Calculations on a 2D form of CrLiBr₄ in P2/m (2 layers) with HISS yield a harmonic average of the effective mass of holes over crystal directions of 0.974 m_e and a largest local magnetic moment (spin contribution) of 3.052 μ_B.